Calculated properties

Formula & Space group & Theory & Remark & Result & experiment \\
\hline
lithium gold germanide (LiAuGe) & P6₃/mmc, #194 & GGA-PBEsol & - & volume 16.3 Å³/atom & - \\
cubic barium stannate & - & PET-OMAD-S (machine-learned potential) & without LO-TO splitting & top zone-centre optical mode 606 cm^-1 & highest zone-centre phonon = 723 cm⁻¹ (cubic perovskite, single crystal, LO3 mode, flux-grown, far-IR spectroscopy) \\